Calculated properties

Within HSE06 hybrid DFT, TlSc(CO<sub>3</sub>)<sub>2</sub> [C2/c] is found to have a computed band gap of 5.32 eV. Within GW (G₀W₀@r2SCAN), RbPbIO<sub>6</sub> [P6<sub>3</sub>22] is found to have a computed band gap of 3.73 eV. Within HSE06 hybrid DFT, LiGaHfCl6 [P-31c] is found to have a computed band gap of 3.52 eV. Within r2SCAN meta-GGA, Ca<sub>3</sub>ZnSc<sub>3</sub>S<sub>8</sub> [R-3m] is found to have a computed band gap of 0.00 eV.